Task: estimate the HISS result for Zn substituting for Al (15-fold site) in Nb3CrAl2C2 [P3m1] (1 in 8).
Answer: electronic density of states near the Fermi level (within about 0.4 eV) 0.275 states/eV per atom

Task: estimate the HSEsol result for Cu substituting for Pd (site 3 of 3) in Sr2Pd4Ge3Si [P-4m2] (1 in 16).
Answer: electronic density of states near the Fermi level (within about 0.4 eV) 0.378 states/eV per atom

Q: What does HSE06 hybrid DFT give for neutral V_Pt in orthorhombic ZrPtGa2 [Pnma] (32-atom supercell)?
A: The electronic density of states near the Fermi level (within about 0.4 eV) is 0.233 states/eV per atom.

Task: estimate the mBEEF result for neutral V_O (next to 1 Mo and 1 Ti) in trigonal Ba3Ti2MoO9 [P-3m1] (30-atom supercell).
Answer: electronic density of states near the Fermi level (within about 0.4 eV) 0.345 states/eV per atom

Task: estimate the HSE06 hybrid DFT result for orthorhombic Ni2Cu2AlIn2 [Amm2].
Answer: electronic density of states near the Fermi level (within about 0.4 eV) 0.264 states/eV per atom

Task: estimate the r2SCAN meta-GGA result for monoclinic LaPtNi2 [C2/m].
Answer: electronic density of states near the Fermi level (within about 0.4 eV) 0.805 states/eV per atom

Q: What does HSE12s give for neutral Fe_Si in tetragonal FeAlSi [I4mm] (27-atom supercell)?
A: The electronic density of states near the Fermi level (within about 0.4 eV) is 0.223 states/eV per atom, the spin polarisation of the electronic states near the Fermi level is -13.60 %, the net spin magnetic moment per cell is 15.07 μB and the largest local magnetic moment (spin contribution) is 3.161 μB.

Task: estimate the vdW-DF2 result for MgPd4Zn3 [P4/mmm].
Answer: electronic density of states near the Fermi level (within about 0.4 eV) 0.254 states/eV per atom

Q: What does HISS give for neutral V_Sc in tetragonal K2Sc2Bi2Se [I4/mmm] (35-atom supercell) (remark: doubtful: the cell, or its vacuum, may be too small for this result)?
A: The electronic density of states near the Fermi level (within about 0.4 eV) is 0.241 states/eV per atom.

Task: estimate the optPBE-vdW result for neutral V_Al in hexagonal YPd3Al2 [P63/mmc] (36-atom supercell).
Answer: electronic density of states near the Fermi level (within about 0.4 eV) 0.464 states/eV per atom

Task: estimate the HSE06 hybrid DFT result for P substituting for Te (next to 2 V and 1 Zr) in a sheet of Zr2VS4Te2 (1 in 6).
Answer: electronic density of states near the Fermi level (within about 0.4 eV) 0.079 states/eV per atom, spin polarisation of the electronic states near the Fermi level 20.33 %, net spin magnetic moment per cell 2.792 μB and largest local magnetic moment (spin contribution) 1.351 μB

Task: estimate the vdW-DF-cx result for CrIr3 [Pm-3m].
Answer: electronic density of states near the Fermi level (within about 0.4 eV) 0.792 states/eV per atom, spin polarisation of the electronic states near the Fermi level 36.26 % and largest local magnetic moment (spin contribution) 1.705 μB